{"compound": "ferroelectric LiNbO3", "space_group": "R3c", "system": "Ge on Nb's site, with the pure elements as reservoirs", "method": "rev-vdW-DF2 with HSE06 band edges", "remark": "not checked against measurements", "formation energy ΔEf with the Fermi level at the center of the bandgap [eV]": 5.18, "thermodynamically stable charge state at EF = E_VBM + Eg/2 [e]": -1}
{"compound": "diamond cubic Si", "space_group": "Fd-3m", "system": "interstitial Mg, with the pure elements as reservoirs", "method": "rev-vdW-DF2 with HSE06 band edges", "remark": "a lower state may be missing; not checked against measurements", "formation energy ΔEf with the Fermi level at the center of the bandgap [eV]": 1.98, "thermodynamically stable charge state at EF = E_VBM + Eg/2 [e]": 2}
{"compound": "rutile GeO2", "space_group": "P42/mnm", "system": "interstitial B, with the pure elements as reservoirs", "method": "r2SCAN with HSE06 band edges", "remark": "a lower state may be missing; an unsure finite-size correction; not checked against measurements", "formation energy ΔEf with the Fermi level at the center of the bandgap [eV]": -1.39, "thermodynamically stable charge state at EF = E_VBM + Eg/2 [e]": 3}
{"compound": "ZrO2", "space_group": "Pca21", "system": "Er on Zr's site, with the pure elements as reservoirs", "method": "r2SCAN with HSE06 band edges", "remark": "the guest's 4f shell is frozen; not checked against measurements", "formation energy ΔEf with the Fermi level at the center of the bandgap [eV]": 0.67, "thermodynamically stable charge state at EF = E_VBM + Eg/2 [e]": -1}
{"compound": "beta-Ga₂O₃", "system": "Sb atom occupying a Ga lattice site (Sb_Ga), 4i Wyckoff site, 6 O neighbours, mean distance 2.00 Å, chemical potentials set to the elemental phases", "method": "rev-vdW-DF2 with HSE06 band edges", "remark": "not checked against measurements", "formation energy ΔEf with the Fermi level at the center of the bandgap [eV]": 1.26, "thermodynamically stable charge state at EF = E_VBM + Eg/2 [e]": 2}
{"compound": "zinc-blende CdS", "space_group": "#216", "system": "P atom occupying a S lattice site (P_S), Δμi = 0 for all elements, relative to the elemental phases", "method": "DFT-HSE06", "remark": "not checked against measurements", "formation energy ΔEf with the Fermi level at the center of the bandgap [eV]": 2.53, "thermodynamically stable charge state at EF = E_VBM + Eg/2 [e]": -1, "formation energy at the VBM for charge state +2 [eV]": 1.72, "formation energy at the VBM for charge state +1 [eV]": 2.15, "formation energy at the VBM for charge state 0 [eV]": 2.75, "formation energy at the VBM for charge state -1 [eV]": 3.58}
{"compound": "cubic Y2O3", "space_group": "Ia-3", "system": "interstitial Ta, with the pure elements as reservoirs", "method": "DFT-HSE06", "remark": "a lower state may be missing; an unsure finite-size correction; a hybrid suits this metal reservoir poorly; not checked against measurements", "formation energy ΔEf with the Fermi level at the center of the bandgap [eV]": 2.72, "thermodynamically stable charge state at EF = E_VBM + Eg/2 [e]": 5, "formation energy at the VBM for charge state +5 [eV]": -11.42}
{"compound": "B4C", "space_group": "Cm", "system": "Cl on C's site, on the 2a site with 4 B neighbours at a mean 1.56 Å, with the pure elements as reservoirs", "method": "r2SCAN with HSE06 band edges", "remark": "not converged with the cell's size; not checked against measurements", "formation energy ΔEf with the Fermi level at the center of the bandgap [eV]": 6.66, "thermodynamically stable charge state at EF = E_VBM + Eg/2 [e]": 1}
{"compound": "zinc-blende InAs", "space_group": "F-43m", "system": "Cl on As's site, with the pure elements as reservoirs", "method": "rev-vdW-DF2 with HSE06 band edges", "remark": "not checked against measurements", "formation energy ΔEf with the Fermi level at the center of the bandgap [eV]": -0.91, "thermodynamically stable charge state at EF = E_VBM + Eg/2 [e]": 2}
{"compound": "CaF2", "space_group": "Fm-3m", "system": "As on F's site, with the pure elements as reservoirs", "method": "rev-vdW-DF2 with HSE06 band edges", "remark": "not checked against measurements", "formation energy ΔEf with the Fermi level at the center of the bandgap [eV]": 9.51, "thermodynamically stable charge state at EF = E_VBM + Eg/2 [e]": 2}
{"compound": "monoclinic ordered Sc₀.₁₂₅Al₀.₈₇₅N", "space_group": "#8", "system": "C atom occupying a N lattice site (C_N), ordered alloy, Wyckoff position 4b coordinated by 3 Al and 1 Sc atoms at 1.91 Å on average, using elemental reservoirs", "method": "DFT-HSE06", "remark": "not checked against measurements", "formation energy ΔEf with the Fermi level at the center of the bandgap [eV]": 4.33, "thermodynamically stable charge state at EF = E_VBM + Eg/2 [e]": -1, "formation energy at the VBM for charge state +4 [eV]": 1.50, "formation energy at the VBM for charge state +3 [eV]": 2.01, "formation energy at the VBM for charge state 0 [eV]": 4.59, "formation energy at the VBM for charge state -1 [eV]": 7.01}
{"compound": "4H-CSi", "space_group": "#186", "system": "Cu atom occupying a C lattice site (Cu_C), Wyckoff 2a site with 4 Si neighbours, mean distance 1.89 Å, chemical potentials set to the elemental phases", "method": "rev-vdW-DF2 with HSE06 band edges", "remark": "not checked against measurements", "formation energy ΔEf with the Fermi level at the center of the bandgap [eV]": 6.17, "thermodynamically stable charge state at EF = E_VBM + Eg/2 [e]": 1}
{"compound": "tetragonal O₃PbTi", "system": "Cu interstitial (Cuᵢ), Δμi = 0 for all elements, relative to the elemental phases", "method": "DFT-HSE06", "remark": "a lower state may be missing; not checked against measurements", "formation energy ΔEf with the Fermi level at the center of the bandgap [eV]": 1.74, "thermodynamically stable charge state at EF = E_VBM + Eg/2 [e]": 2, "formation energy at the VBM for charge state +3 [eV]": -1.62, "formation energy at the VBM for charge state +2 [eV]": -1.40, "formation energy at the VBM for charge state +1 [eV]": 0.39}
{"compound": "Ta3N5", "space_group": "Cmcm", "system": "W on Ta's site, on the 8f site with 6 N neighbours at a mean 2.09 Å, with the pure elements as reservoirs", "method": "rev-vdW-DF2 with HSE06 band edges", "remark": "not checked against measurements", "formation energy ΔEf with the Fermi level at the center of the bandgap [eV]": 1.66, "thermodynamically stable charge state at EF = E_VBM + Eg/2 [e]": 1}
{"compound": "HfZrO4", "space_group": "Cmmm", "system": "Si on Zr's site, with the pure elements as reservoirs", "method": "rev-vdW-DF2 with HSE06 band edges", "remark": "not checked against measurements", "formation energy ΔEf with the Fermi level at the center of the bandgap [eV]": 3.74, "thermodynamically stable charge state at EF = E_VBM + Eg/2 [e]": 0.00}
{"compound": "wurtzite InN", "space_group": "P63mc", "system": "O on N's site, with the pure elements as reservoirs", "method": "r2SCAN with HSE06 band edges", "remark": "an unsure finite-size correction; not checked against measurements", "formation energy ΔEf with the Fermi level at the center of the bandgap [eV]": -3.91, "thermodynamically stable charge state at EF = E_VBM + Eg/2 [e]": 1}
{"compound": "AlAs", "system": "Si atom occupying an As lattice site (Si_As), Δμi = 0 for all elements, relative to the elemental phases", "method": "DFT-HSE06", "remark": "not checked against measurements", "formation energy ΔEf with the Fermi level at the center of the bandgap [eV]": 2.01, "thermodynamically stable charge state at EF = E_VBM + Eg/2 [e]": -1, "formation energy at the VBM for charge state 0 [eV]": 2.37, "formation energy at the VBM for charge state -1 [eV]": 3.06}
{"compound": "InP", "system": "Co interstitial (Coᵢ), Δμi = 0 for all elements, relative to the elemental phases", "method": "rev-vdW-DF2 with HSE06 band edges", "remark": "a lower state may be missing; not checked against measurements", "formation energy ΔEf with the Fermi level at the center of the bandgap [eV]": 2.03, "thermodynamically stable charge state at EF = E_VBM + Eg/2 [e]": 1}
{"compound": "tetragonal HfO₂", "system": "Li interstitial (Liᵢ), Δμi = 0 for all elements, relative to the elemental phases", "method": "DFT-HSE06", "remark": "a lower state may be missing; not checked against measurements", "formation energy ΔEf with the Fermi level at the center of the bandgap [eV]": -0.49, "thermodynamically stable charge state at EF = E_VBM + Eg/2 [e]": 1, "formation energy at the VBM for charge state +1 [eV]": -3.65}
{"compound": "rhombohedral Sb₂Te₃", "system": "N atom occupying a Te lattice site (N_Te), substitutional on Wyckoff site 6c, surrounded by 3 antimony atoms at a mean 3.00 Å, atoms taken from and returned to the pure elements", "method": "rev-vdW-DF2 with HSE06 band edges", "remark": "an unsure finite-size correction; not checked against measurements", "formation energy ΔEf with the Fermi level at the center of the bandgap [eV]": 1.83, "thermodynamically stable charge state at EF = E_VBM + Eg/2 [e]": -1}
{"compound": "Si2CN4", "space_group": "Aea2", "system": "In on Si's site, with the pure elements as reservoirs", "method": "rev-vdW-DF2 with HSE06 band edges", "remark": "not converged with the cell's size; not checked against measurements", "formation energy ΔEf with the Fermi level at the center of the bandgap [eV]": 3.52, "thermodynamically stable charge state at EF = E_VBM + Eg/2 [e]": -1}
{"compound": "GeSi3", "space_group": "P-4m2", "system": "In on Ge's site, an ordered alloy, with the pure elements as reservoirs", "method": "rev-vdW-DF2 with HSE06 band edges", "remark": "not checked against measurements", "formation energy ΔEf with the Fermi level at the center of the bandgap [eV]": 1.40, "thermodynamically stable charge state at EF = E_VBM + Eg/2 [e]": -1}
{"compound": "tausonite (O₃SrTi)", "system": "F atom occupying an O lattice site (F_O), Δμi = 0 for all elements, relative to the elemental phases", "method": "rev-vdW-DF2 with HSE06 band edges", "remark": "not checked against measurements", "formation energy ΔEf with the Fermi level at the center of the bandgap [eV]": -1.86, "thermodynamically stable charge state at EF = E_VBM + Eg/2 [e]": 1}
{"compound": "GeAsSe", "space_group": "Pnna", "system": "Cl on Se's site, with the pure elements as reservoirs", "method": "DFT-HSE06", "remark": "not checked against measurements", "formation energy ΔEf with the Fermi level at the center of the bandgap [eV]": 0.23, "thermodynamically stable charge state at EF = E_VBM + Eg/2 [e]": 1, "formation energy at the VBM for charge state +1 [eV]": -0.92, "formation energy at the VBM for charge state 0 [eV]": 0.64, "formation energy at the VBM for charge state -1 [eV]": 2.21}